r²SCAN+rVV10 gives In4SbAs3 (space group P-43m) a density of states at the Fermi level of 0.002 per eV per atom. hybrid DFT (HSE06) predicts that Al1 Ga7 O12 (space group P1̄) has a bandgap calculated with spin–orbit coupling (SOC) of 4.38 eV. DFT (r2SCAN) predicts that the 121Sb Mössbauer spectrum of Ti4Ni15Sb (space group P4/mmm) has a chemical isomer shift of antimony with respect to InSb of 3.11 mm/s, an electric quadrupole interaction parameter eQV_zz for antimony of -1.81 mm/s, a principal component of the electric field gradient at the antimony site of 4.14 ×10²¹ V/m² and a Sb-site field-gradient asymmetry parameter of 0.00. r²SCAN+rVV10 predicts that C₉H₈N₂ (space group Pc) has an average Bader volume per C atom of 10.9 Å3, an average Bader volume per H atom of 6.1 Å3 and an average Bader volume per N atom of 14.6 Å3. DFT (r2SCAN) gives La5 Sc2 Y5 (space group C2/m) a number of electrons in occupied 3d states per Sc atom of 1.6 and a Sc 3d-band center vs. E_F (occupied states) of -0.72 eV. DFT (r2SCAN) gives Pb1 Th1 (space group I4₁/amd) an average Bader volume per Th atom of 28.0 Å3 and an average Bader volume per Pb atom of 33.6 Å3. hybrid DFT (HSE06) predicts that Na3 S3 Si1 (space group P2₁/c) has a computed VBM–CBM gap of 3.95 eV. r²SCAN+rVV10 shifted to the HSE06 gap predicts that C₁₂H₁₀N₂O₃ (space group P1̄) has a n(589 nm) nearly ⊥ bc of 1.55, a n(589 nm) at 24° from c of 2.00 and a refractive index at 589 nm in a direction 20° from the b axis of 2.08. DFT (r2SCAN) predicts that Cu1 O1 Sb1 Y1 (space group P4/nmm) has a bandgap calculated with spin–orbit coupling (SOC) of 0.00 eV. DFT (r2SCAN) predicts that Zr2CrSi2 (space group C2/m) has a V/N of 17.1 Å³/atom. DFT (r2SCAN) gives Pt1 Ta2 Ti1 (space group P4₂/mmc) a smallest titanium–titanium separation d_min of 2.53 Å, a smallest tantalum–tantalum separation d_min of 2.57 Å and a nearest-neighbour bond length d(Ta–Pt) of 2.84 Å. r²SCAN+U gives Co3 Mn5 O16 (space group Cm) a heat of formation of -1.43 eV/atom. DFT (r2SCAN) predicts that Au2 Cu1 Y3 (space group P3̄m1) has a partial DOS of Y 4d states at E_F per eV and Y atom of 0.62, a partial DOS of Cu 3d states at E_F per eV and Cu atom of 0.079 and a partial DOS of Au 5d states at E_F per eV and Au atom of 0.073. DFT (r2SCAN) gives RhSnF6 (space group P-1) a magnetisation μ_0M of 0.11 T. DFT (r2SCAN) gives Ni1 Rh2 Ru2 (space group C2/c) a number of electrons in occupied 3d states per Ni atom of 8.7, a Ni 3d-band center vs. E_F (occupied states) of -2.12 eV, a number of electrons in occupied 4d states per Ru atom of 7.2, a Ru 4d-band center vs. E_F (occupied states) of -3.25 eV, a number of electrons in occupied 4d states per Rh atom of 8.2 and a Rh 4d-band center vs. E_F (occupied states) of -3.42 eV. r²SCAN+rVV10 predicts that Ag1 Br6 Sb1 Tl1 (space group P3̄1c) has a volume-specific absorption cross-section σ_abs/V of a small sphere in H₂O (400–700 nm) of 3.9 μm²/μm³ and a volume-specific absorption cross-section σ_abs/V of a small sphere in H₂O (700–1350 nm) of 5.2 μm²/μm³.